Calculated properties

Calculations on a nearest-neighbor Hᵢ–Y_Zr pair in zircon (ZrSiO₄) (lowest formation energy configuration for each q) with HSE06 hybrid DFT (remark: the pair may not be bound; not checked against measurements) yield a relaxation volume in charge state -2 with the Fermi level at the valence band maximum of 11.8 Å^3, an Ω_rel for q = -2 with E_F at the conduction-band minimum of 3.0 Å^3, a dE_f/dε_∥ ((001) biaxial strain, tension positive, charge state -2, E_F = E_VBM) of -142 meV/%, a strain derivative of the defect formation energy for uniaxial stress along [100] (tensile strain positive), charge state -2, E_F at the VBM, minimum over defect orientations of -95 meV/% and a maximum strain derivative of the defect formation energy over orientations, uniaxial tension along [100], charge state -2, Fermi level at the VBM of -42 meV/%. Calculations on a nearest-neighbor Cuᵢ–S_O pair in m-HfO₂ (lowest formation energy configuration for each q) with HSE06 hybrid DFT (remark: not checked against measurements) yield a relaxation volume in charge state -1 with the Fermi level at the valence band maximum of 20.3 Å^3, an Ω_rel for q = -1 with E_F at the conduction-band minimum of 20.2 Å^3, a dE_f/dε_∥ ((001) biaxial strain, tension positive, charge state -1, E_F = E_VBM) of -285 meV/% and a linear coefficient of E_f(ε) for uniaxial stress in the [100] direction, ε > 0 in tension, charge state -1, ε_F at the VBM of -204 meV/%. With DD-r2SCAN, we obtain for a nearest-neighbor Ga_Si–Bi_Si pair in diamond cubic Si (lowest formation energy configuration for each q) a V_rel (q = 0) of 17.7 Å^3, a rate of change of formation energy with (001) in-plane biaxial tensile strain at charge 0 of -138 meV/%, a lowest slope of formation energy vs. tensile strain among defect orientations, uniaxial stress along [110], charge 0 of -66 meV/% and a rate of change of the formation energy with uniaxial-stress tensile strain along [110], q = 0, highest value over orientations of -63 meV/%. Calculations on a nearest-neighbor Hᵢ–Mg_Si pair in 4H-SiC [P6₃mc] (lowest formation energy configuration for each q) with DD-r2SCAN (remark: not checked against measurements) yield a relaxation volume in charge state +1 with the Fermi level at the valence band maximum of 9.1 Å^3, an Ω_rel for q = +1 with E_F at the conduction-band minimum of 9.6 Å^3, a dE_f/dε_∥ ((001) biaxial strain, tension positive, charge state +1, E_F = E_VBM) of -300 meV/%, a strain derivative of the defect formation energy for uniaxial stress along [100] (tensile strain positive), charge state +1, E_F at the VBM, minimum over defect orientations of -122 meV/% and a maximum strain derivative of the defect formation energy over orientations, uniaxial tension along [100], charge state +1, Fermi level at the VBM of -114 meV/%. With HSE06 hybrid DFT, we obtain for Be on B's site next to O on N's site in BN [F-43m] (in its lowest form at each charge) (remark: not checked against measurements) a V_rel (q = 0) of 2.3 Å^3, a rate of change of formation energy with (001) in-plane biaxial tensile strain at charge 0 of -89 meV/%, a lowest slope of formation energy vs. tensile strain among defect orientations, uniaxial stress along [110], charge 0 of -50 meV/% and a rate of change of the formation energy with uniaxial-stress tensile strain along [110], q = 0, highest value over orientations of -40 meV/%. With r2SCAN meta-GGA, we obtain for Zn_Al in zinc-blende AlAs (lowest formation energy configuration for each q) (remark: not checked against measurements) a relaxation volume in charge state -1 with the Fermi level at the valence band maximum of 0.0 Å^3, an Ω_rel for q = -1 with E_F at the conduction-band minimum of 3.2 Å^3, a dE_f/dε_∥ ((001) biaxial strain, tension positive, charge state -1, E_F = E_VBM) of 0 meV/% and a linear coefficient of E_f(ε) for uniaxial stress in the [110] direction, ε > 0 in tension, charge state -1, ε_F at the VBM of 0 meV/%. With HSE06 hybrid DFT, we obtain for Al on Si's site next to a vacancy of O in HfSiO4 [I41/amd] (in its lowest form at each charge) (remark: the pair may not be bound; not checked against measurements) a relaxation volume in charge state -1 with the Fermi level at the valence band maximum of 0.9 Å^3, an Ω_rel for q = -1 with E_F at the conduction-band minimum of -3.1 Å^3, a dE_f/dε_∥ ((001) biaxial strain, tension positive, charge state -1, E_F = E_VBM) of 23 meV/%, a strain derivative of the defect formation energy for uniaxial stress along [100] (tensile strain positive), charge state -1, E_F at the VBM, minimum over defect orientations of -2 meV/% and a maximum strain derivative of the defect formation energy over orientations, uniaxial tension along [100], charge state -1, Fermi level at the VBM of 24 meV/%. Calculations on Au on Zn's site in zinc-blende ZnS [F-43m] (in its lowest form at each charge) with r2SCAN meta-GGA (remark: not checked against measurements) yield a relaxation volume in charge state -1 with the Fermi level at the valence band maximum of 5.3 Å^3, an Ω_rel for q = -1 with E_F at the conduction-band minimum of -4.0 Å^3, a dE_f/dε_∥ ((001) biaxial strain, tension positive, charge state -1, E_F = E_VBM) of -21 meV/% and a linear coefficient of E_f(ε) for uniaxial stress in the [110] direction, ε > 0 in tension, charge state -1, ε_F at the VBM of -11 meV/%. Calculations on phosphorus trapped by the cobalt vacancy in CoSi₂ [Fm3̄m] (P at a site neighboring 8 Si) with r2SCAN meta-GGA (remark: rough, from a coarse k-mesh) yield a relaxation volume ΔV_rel of 6.2 Å^3. Calculations on a single additional Si atom in RhSi [P2₁3] (kick-out configuration on an Rh site) with r2SCAN meta-GGA (remark: a host atom left its site as it relaxed) yield a ΔV_rel, 216-site supercell of 23.4 Å^3, a nearest defect atom–Rh distance of 2.18 angstrom and a Bader charge of the Si defect atom of 0.94 e. With r2SCAN meta-GGA, we obtain for interstitial Pt in MgO [Fm-3m] (in the lowest form on its migration path) (remark: not checked against measurements) a V_rel (q = 0) of 36.4 Å^3. With DD-r2SCAN, we obtain for a nearest-neighbor Si_Ga–Mn_Ga pair in hexagonal GaN (lowest formation energy configuration for each q) (remark: not checked against measurements) a relaxation volume in charge state +1 with the Fermi level at the valence band maximum of -3.4 Å^3, an Ω_rel for q = +1 with E_F at the conduction-band minimum of 2.7 Å^3, a dE_f/dε_∥ ((001) biaxial strain, tension positive, charge state +1, E_F = E_VBM) of 10 meV/%, a strain derivative of the defect formation energy for uniaxial stress along [100] (tensile strain positive), charge state +1, E_F at the VBM, minimum over defect orientations of -21 meV/% and a maximum strain derivative of the defect formation energy over orientations, uniaxial tension along [100], charge state +1, Fermi level at the VBM of 15 meV/%. Calculations on a nearest-neighbor Liᵢ–Mg_Si pair in α-quartz SiO₂ (lowest formation energy configuration for each q) with HSEsol (remark: the spin is unsure; not checked against measurements) yield a relaxation volume in charge state +1 with the Fermi level at the valence band maximum of 19.8 Å^3 and an Ω_rel for q = +1 with E_F at the conduction-band minimum of 36.5 Å^3. Calculations on a nearest-neighbor N_O–F_O pair in rhombohedral perovskite AlLaO₃ (lowest formation energy configuration for each q) with HSE06 hybrid DFT (remark: rough, as the host's stress is far from linear; not checked against measurements) yield a V_rel (q = 0) of 3.3 Å^3, a rate of change of formation energy with (001) in-plane biaxial tensile strain at charge 0 of -55 meV/%, a lowest slope of formation energy vs. tensile strain among defect orientations, uniaxial stress along [100], charge 0 of -47 meV/% and a rate of change of the formation energy with uniaxial-stress tensile strain along [100], q = 0, highest value over orientations of 43 meV/%. With r2SCAN meta-GGA, we obtain for Hf on Al's site next to Si on Al's site in wurtzite AlN [P63mc] (in its lowest form at each charge) (remark: not checked against measurements) a relaxation volume in charge state -1 with the Fermi level at the valence band maximum of 12.2 Å^3, an Ω_rel for q = -1 with E_F at the conduction-band minimum of 5.5 Å^3, a dE_f/dε_∥ ((001) biaxial strain, tension positive, charge state -1, E_F = E_VBM) of -289 meV/%, a strain derivative of the defect formation energy for uniaxial stress along [100] (tensile strain positive), charge state -1, E_F at the VBM, minimum over defect orientations of -111 meV/% and a maximum strain derivative of the defect formation energy over orientations, uniaxial tension along [100], charge state -1, Fermi level at the VBM of -99 meV/%. With DFT (PBEsol), we obtain for Fᵢ in B1 TaC (at the energy minimum of the migration path) (remark: not checked against measurements) a relaxation volume ΔV_rel of 12.5 Å^3. With r2SCAN meta-GGA, we obtain for interstitial S diffusion in TiC [Fm3̄m] (S on the C site with that atom kicked out in the ground state, at the highest saddle point for 3D diffusion, where S has 2 C and 2 Ti neighbors) (remark: rough, from a coarse k-mesh) a relaxation volume ΔV_rel of 19.9 Å^3. Calculations on Cr_Ga in zinc-blende GaSb (lowest formation energy configuration for each q) with DD-r2SCAN (remark: not checked against measurements) yield a V_rel (q = 0) of 2.3 Å^3, a biaxial strain coefficient of the defect formation energy ((001) plane, tensile positive), lowest value over all orientations, charge state 0 of -41 meV/%, a largest (most positive or least negative) strain derivative of the formation energy among defect orientations, (001) biaxial tension, q = 0 of 7 meV/%, a lowest slope of formation energy vs. tensile strain among defect orientations, uniaxial stress along [110], charge 0 of -55 meV/% and a rate of change of the formation energy with uniaxial-stress tensile strain along [110], q = 0, highest value over orientations of 15 meV/%. With DFT (PBEsol), we obtain for Mnᵢ in cubic BAs [F4̄3m] (at the energy minimum of the migration path) (remark: not checked against measurements) a V_rel (q = 0) of 9.3 Å^3. With HSE06 hybrid DFT, we obtain for Ptᵢ in hexagonal La₂O₃ (at the energy minimum of the migration path) (remark: a rival form or path lies close; not checked against measurements) a relaxation volume in charge state +2 with the Fermi level at the valence band maximum of 28.5 Å^3 and an Ω_rel for q = +2 with E_F at the conduction-band minimum of 30.2 Å^3. Calculations on a nearest-neighbor W_In–Mg_In pair in bixbyite In₂O₃ [Ia3̄] (lowest formation energy configuration for each q) with HSE06 hybrid DFT (remark: not checked against measurements) yield a relaxation volume in charge state +2 with the Fermi level at the valence band maximum of -5.6 Å^3, an Ω_rel for q = +2 with E_F at the conduction-band minimum of 6.2 Å^3, a biaxial strain coefficient of the defect formation energy ((001) plane, tensile positive), lowest value over all orientations, charge state +2, Fermi energy at the valence-band edge of 52 meV/%, an upper bound over defect orientations of the formation energy change per unit tensile biaxial strain in the (001) plane, charge +2, Fermi level at VBM of 73 meV/%, a strain derivative of the defect formation energy for uniaxial stress along [110] (tensile strain positive), charge state +2, E_F at the VBM, minimum over defect orientations of 11 meV/% and a maximum strain derivative of the defect formation energy over orientations, uniaxial tension along [110], charge state +2, Fermi level at the VBM of 28 meV/%. With r2SCAN meta-GGA, we obtain for fluorine trapped by the tungsten vacancy in W₂C [P3̄1m] (F coordinated by 3 W and 1 C) (remark: rough, from a coarse k-mesh) a relaxation volume ΔV_rel of 0.4 Å^3. With r2SCAN meta-GGA, we obtain for P on Si's site next to interstitial H in Si2N2O [Cmc21] (in its lowest form at each charge) (remark: not checked against measurements) a relaxation volume in charge state -2 with the Fermi level at the valence band maximum of 19.8 Å^3, an Ω_rel for q = -2 with E_F at the conduction-band minimum of -1.5 Å^3, a dE_f/dε_∥ ((001) biaxial strain, tension positive, charge state -2, E_F = E_VBM) of -266 meV/% and a linear coefficient of E_f(ε) for uniaxial stress in the [100] direction, ε > 0 in tension, charge state -2, ε_F at the VBM of -114 meV/%. With HSE06 hybrid DFT, we obtain for Na on Ca's site next to a vacancy of Ca in CaF2 [Fm-3m] (in the lowest form on its migration path) (remark: the pair may not be bound; not checked against measurements) a relaxation volume in charge state -3 with the Fermi level at the valence band maximum of 27.3 Å^3 and an Ω_rel for q = -3 with E_F at the conduction-band minimum of -9.2 Å^3.